| Compound | Space group | Case | Theory | Absolute energy offset of the iron acceptor level from the closer of the valence and conduction band edges [eV] |
|---|---|---|---|---|
| Al<sub>2</sub>ZnCuSi<sub>3</sub>BN<sub>8</sub> | #81 | Fe-on-Al substitution | derived from HSE06, and from the study of a defect (r²SCAN, against HSE06's band edges) | 1.52 |